crystal & system & theory & remark & result \\
\hline
bare Ir(111) & Cl atom (in Cl3MoO; bonded to Mo, and to Ir of the surface; Cl-Mo 2.51 Å, Cl-surface Ir 2.40 Å) of reacted MoOCl4 (split into Cl3MoO (on Ir) and Cl (on Ir)), coverage 0.98 per nm² & r2SCAN on r2SCAN+rVV10 geometries & other products may be lower & net Bader charge of the chlorine atom in the ground state -0.45 e; Bader charge on core-ionised Cl, counting the hole's positive charge 0.02 e; adsorbate's uptake of Bader electrons in response to core ionisation (overstates the charge transfer) 0.70 \\
dried amorphous SiO$_2$ surface with strained, exposed Si and a free OH density of 1.4 nm⁻² & Cl atom (in Cl4MoO; bonded to Mo; accepting an H bond from O; one of 4 alike) of reacted MoOCl4 (inserted into a surface Si-O bond), adsorbed at a surface density of 0.69 × 10¹⁴ per cm² & r2SCAN on r2SCAN+rVV10 geometries & one small patch, and a learned potential made the glass; the surface is metastable, as it has a lower form; other products may be lower & net Bader charge of the chlorine atom in the ground state -0.48 e; Bader charge on core-ionised Cl, counting the hole's positive charge 0.08 e; adsorbate's uptake of Bader electrons in response to core ionisation (overstates the charge transfer) 0.17; spread of the Cl 2p3/2 initial-state shifts across like atoms (highest minus lowest) 0.46 eV \\
amorphous InGaZnO4 with 6.9 OH per nm² & Cl atom (in ClMoO2; bonded to Mo; accepting an H bond from O) of the adsorbed product of the step O-H* + MoO2Cl2 → O-MoO2Cl* + HCl, coverage 0.86 per nm² & r2SCAN on r2SCAN+rVV10 geometries & one small patch, and a learned potential made the glass; the surface is metastable, as it has a lower form; the product may have lower forms & net Bader charge of the chlorine atom in the ground state -0.56 e; Bader charge on core-ionised Cl, counting the hole's positive charge 0.10 e; adsorbate's uptake of Bader electrons in response to core ionisation (overstates the charge transfer) 0.24 \\
(0001)-oriented α-Al$_2$O$_3$ with its surface hydroxylated to 15.3 bridging OH per nm² & Cl atom (in Cl3Si; bonded to Si; accepting an H bond from O; one of 3 alike) of the adsorbed product of the step O-H* + SiCl4 → O-SiCl3* + HCl, adsorbed at a surface density of 0.73 × 10¹⁴ per cm² & r2SCAN on r2SCAN+rVV10 geometries & the product may have lower forms & net Bader charge of the chlorine atom in the ground state -0.75 e; Bader charge on core-ionised Cl, counting the hole's positive charge 0.02 e; adsorbate's uptake of Bader electrons in response to core ionisation (overstates the charge transfer) 0.14 \\
bare Si(100) p(2×2) surface with tilted dimers & Cl atom (bonded to Si of the surface; one of 2 alike) of reacted ZrCl4 (split into Cl2Zr (on Si) and 2 × Cl (on Si)), adsorbed at a surface density of 0.85 × 10¹⁴ per cm² & r2SCAN on r2SCAN+rVV10 geometries & other products may be lower & net Bader charge of the chlorine atom in the ground state -0.76 e; Bader charge on core-ionised Cl, counting the hole's positive charge -0.03 e; adsorbate's uptake of Bader electrons in response to core ionisation (overstates the charge transfer) 0.19; spread of the Cl 2p3/2 initial-state shifts across like atoms (highest minus lowest) 0.08 eV \\